Simulation summary

Task: estimate the MACE-MPA-0 (machine-learned potential) result for BaRhGe$_3$ in I4mm.
Answer: cell volume per atom 21.9 Å³ per atom

Q: What does hybrid DFT (HSE06) give for K$_2$Au$_2$ZrTe$_4$ in C222?
A: The cell volume per atom is 33.3 Å³ per atom.

Q: What does PET-OMat-S (machine-learned potential) give for KGeTe3 in P-1?
A: The cell volume per atom is 37.9 Å³ per atom.

Q: What does DFT (r2SCAN) give for Cu2HgSiS2Se2 in P1?
A: The cell volume per atom is 20.8 Å³ per atom.

Q: What does MACE-MPA-0 (machine-learned potential) give for K$_2$CuBrCl$_6$ in I4/mmm?
A: The cell volume per atom is 30.9 Å³ per atom.

Task: estimate the optB88-vdW result for LaPd in P2$_1$/m.
Answer: cell volume per atom 26.2 Å³ per atom

Task: estimate the EAM (force field) result for Co$_2$PtPd in P4/nmm.
Answer: cell volume per atom 12.9 Å³ per atom

Task: estimate the hybrid DFT (HSE06) result for BaCoF$_6$ in R$\bar{3}$m.
Answer: cell volume per atom 14.3 Å³ per atom